Crystal  Symmetry  System  Theory  Strain perpendicular to the (001) plane [%]
Li3Cr2Zn3  P4mm  ε_biax = +1% in the (001) plane  PBE  -1.472
ScInAlN3  I4mm  ε_biax = +1.5% in the (001) plane  PBEsol  -1.198